{"formula": "Zr24Y2O51", "sg": "Pmm2", "xc": "r²SCAN", "me*[010] [m_0]": 0.61, "conduction-band effective mass along a [m_0]": 0.69}
{"formula": "AlInAuCa", "sg": "Amm2", "xc": "r²SCAN", "Bader volume averaged over Ca sites [Å3]": 14.1, "Bader volume averaged over Au sites [Å3]": 32.7, "Bader volume averaged over In sites [Å3]": 25.9, "Bader volume averaged over Al sites [Å3]": 14.2}
{"formula": "Bi2MnCa", "sg": "P4/nmm", "xc": "r2SCAN+rVV10", "EFG tensor eigenvalue Vzz for Ca [×10²¹ V/m²]": -0.15, "asymmetry parameter η of the Ca EFG tensor": 0.00, "Ca quadrupolar coupling constant CQ (absolute value) [MHz]": 0.152, "highest Ca NQR frequency [MHz]": 0.032, "EFG tensor eigenvalue Vzz for Mn [×10²¹ V/m²]": 1.26, "asymmetry parameter η of the Mn EFG tensor": 0.00}
{"formula": "Al2SrC2", "sg": "P-3m1", "xc": "r²SCAN", "bulk modulus B0 [GPa]": 122}
{"formula": "C12H10CuN6O3", "sg": "P-1", "xc": "r2SCAN+rVV10", "net magnetization [Bohr magnetons per atom]": 0.00}
{"formula": "Pd2KO3", "sg": "R-3m", "xc": "r²SCAN", "bulk modulus B0 [GPa]": 70}
{"formula": "HfTaTe4", "sg": "C2/m", "xc": "r2SCAN+rVV10", "calculated energy gap including spin-orbit interaction [eV]": 0.00}
{"formula": "NpNaKO3", "sg": "P2_1/m", "xc": "r²SCAN", "net magnetization [Bohr magnetons per atom]": 0.50}
{"formula": "Ga2SbOCl7", "sg": "P21/m", "xc": "r2SCAN+rVV10", "K/G": 1.68, "vl [km/s]": 2.53, "S-wave velocity VS [km/s]": 1.46, "mean acoustic wave velocity [km/s]": 1.62, "TD [K]": 162, "glass limit of κ_lat [W/(m·K)]": 0.34}
{"formula": "La2Ir3Al", "sg": "R-3m", "case": "193Ir Mössbauer spectrum", "xc": "r²SCAN", "isomer shift (IS) at the Ir site relative to Ir metal [mm/s]": 0.69}
{"formula": "C16H14CaN2O4", "sg": "C2/c", "xc": "r2SCAN+rVV10", "average Bader charge of Ca [e]": 1.65, "average Bader charge of C [e]": 0.33, "average Bader charge of O [e]": -1.31, "average Bader charge of N [e]": -1.32, "average Bader charge of H [e]": 0.06}
{"formula": "LiTl2CuTe2", "sg": "Ibam", "xc": "r2SCAN + spin-orbit coupling", "energy separation of the spin-split valence bands [meV]": 0.00, "VB spin-splitting coefficient α [eV Å]": 0.00, "energy separation of the spin-split conduction bands [meV]": 0.00, "conduction-band spin-splitting constant α [eV Å]": 0.00}